Q: What does OFR2 give for tetragonal MgZr2Sn (P4/mmm)?
A: The formation enthalpy is -0.3 eV/atom.

Task: estimate the r2SCAN+rVV10 result for monoclinic CoInSi (P21/m) (+3% (010) biaxial strain).
Answer: V/N 16 A^3/atom

Task: estimate the N12 result for tetragonal HfAu (P4/mmm).
Answer: V/N 19 A^3/atom

Task: estimate the AM05 result for cubic CdLa3O (Pm-3m) (remark: doubtful).
Answer: electronic density of states near the Fermi level (within about 0.2 eV) 0.658 states/eV per atom

Task: estimate the DFT (PBEsol) result for orthorhombic La2Ir2Ag (Immm).
Answer: formation enthalpy -0.5 eV/atom

Q: What does PET-OMAD-S (machine-learned potential) give for tetragonal BiTeO (I4/mmm)?
A: The lowest zone-center optical phonon frequency (negative if imaginary) is 47.07 cm⁻¹.

Q: What does r2SCAN meta-GGA give for Ca2PdCuP2 (P-6m2)?
A: The e-ph resistivity at room temperature (I ∥ ab) is 14.28 μΩ cm, the λe-ph is 0.275 and the conduction-electron mean free path at room temperature is 12.81 nm.

Task: estimate the HSEsol result for hexagonal TiB2 (-1.2% (10-10) biaxial strain).
Answer: lowest zone-center optical phonon frequency (negative if imaginary) 559.6 cm⁻¹